## Ru_6 cluster on α-cristobalite SiO2(101) with 4.9 Si-CH3 groups per nm², lowest form found, unreacted with the surface
r²SCAN+rVV10 results
remark: this method missed its lab check
E/atom above the bulk metal: 3.19 eV
binding energy per atom relative to free atoms (positive = bound): 3.48 eV

## 5-atom Cu cluster on TiN(111), with a full layer of O in the places of the next N, and H on one O in three, lowest form found, unreacted with the surface
DFT-PBEsol results
remark: the same calculation in r2SCAN+rVV10 missed its lab check; an idealized termination
E/atom above the bulk metal: 1.57 eV
binding energy per atom relative to free atoms (positive = bound): 2.50 eV
fragmentation energy into adsorbed clusters of 3 and 2 atoms: 1.82 eV

## Al_4 cluster on the clean m-HfO2(-111) surface, lowest form found, unreacted with the surface
rev-vdW-DF2 results
remark: the same calculation in r2SCAN+rVV10 missed its lab check
E/atom above the bulk metal: 0.76 eV
binding energy per atom relative to free atoms (positive = bound): 2.59 eV
fragmentation energy into adsorbed clusters of 2 and 2 atoms: 1.44 eV

## Co_2 cluster on a 1T-SnS2 monolayer, lowest form found, including any reaction with the surface
r²SCAN+rVV10 results
remark: this method missed its lab check; it reacts with the surface, and a lower structure may well be missing; the reference is hcp Co, though this method puts fcc lower
E/atom above the bulk metal: 0.75 eV

## Au 6-mer on clean Ge(100) reconstructed p(2×2) with buckled dimers, lowest form found, unreacted with the surface
r²SCAN+rVV10 results
remark: this method missed its lab check; rests on an intact structure that is metastable against reacting with the surface
E/atom above the bulk metal: 0.33 eV
binding energy per atom relative to free atoms (positive = bound): 3.49 eV
fragmentation energy into adsorbed clusters of 4 and 2 atoms: 1.10 eV
fragmentation energy into adsorbed clusters of 3 and 3 atoms: 1.15 eV

## W4/Ti(0001), lowest form found, unreacted with the surface
DFT-PBEsol results
remark: the same calculation in r2SCAN+rVV10 missed its lab check; the program warned about an electronic state; the slab's magnetism may be an artefact
E/atom above the bulk metal: 1.44 eV
binding energy per atom relative to free atoms (positive = bound): 7.70 eV
fragmentation energy into adsorbed clusters of 2 and 2 atoms: 1.56 eV

## 4-atom silver cluster on an unsupported MoS2 monolayer with one out of 16 upper-layer S atoms missing, lowest form found, unreacted with the surface
rev-vdW-DF2 results
remark: the same calculation in r2SCAN+rVV10 missed its lab check
E/atom above the bulk metal: 0.91 eV
binding energy per atom relative to free atoms (positive = bound): 1.85 eV

## Pd6/Ru(0001), lowest form found, unreacted with the surface
RPBE results
remark: the same calculation in r2SCAN+rVV10 missed its lab check; a larger cell may hold a lower, longer shape; this method wrongly makes the bulk metal magnetic
E/atom above the bulk metal: -0.20 eV

## W_3 cluster on monolayer MoTe2, lowest form found, unreacted with the surface
r²SCAN+rVV10 results
remark: this method missed its lab check; the flat form isn't level
E/atom above the bulk metal: 4.60 eV
binding energy per atom relative to free atoms (positive = bound): 3.75 eV

## a 6-atom Ru cluster on Si(111), with one CH3 on each top Si atom, lowest form found, unreacted with the surface
DFT-PBEsol results
remark: the same calculation in r2SCAN+rVV10 missed its lab check
E/atom above the bulk metal: 3.23 eV
binding energy per atom relative to free atoms (positive = bound): 4.54 eV

## a 5-atom Cu cluster on β-Si3N4(10-10) with 4.5 NH2 and 4.5 NH per nm², lowest form found, unreacted with the surface
DFT-PBEsol results
remark: the same calculation in r2SCAN+rVV10 missed its lab check
E/atom above the bulk metal: 1.51 eV
binding energy per atom relative to free atoms (positive = bound): 2.56 eV
fragmentation energy into adsorbed clusters of 3 and 2 atoms: 1.48 eV

## Co_2/ZrN(100) (clean surface), lowest form found, unreacted with the surface
r²SCAN+rVV10 results
remark: this method missed its lab check; the reference is hcp Co, though this method puts fcc lower
E/atom above the bulk metal: 1.55 eV